DFT results

formula & space group & case & method & remark & result \\
\hline
monoclinic TiAl2Cl8 & C2/c & neutral vacant titanium site (Va_Ti), 44-atom host supercell, chemical potentials taken from the elemental phases & HSE06+D3(BJ) & doubtful: it includes the strain energy of another functional's geometry & formation energy E_f 2.92 eV \\
Ti2NbIn & Cmcm & - & PET-OMat-S (machine-learned potential) & - & mean atomic volume 18.3 Å³/atom \\
CdHg4Te5 & Cm & In substituting for Hg (site 2 of 2), 1 in 12 & optB86b-vdW & doubtful: it includes the strain energy of another functional's geometry & substitutional energy -0.09 eV \\
orthorhombic CoPdNi6 & Cmmm & copper substitutional on nickel (Cu_Ni) (site 3 of 3), site fraction 1/24 & r2SCAN+rVV10 & doubtful: it includes the strain energy of another functional's geometry & substitutional energy 0.24 eV \\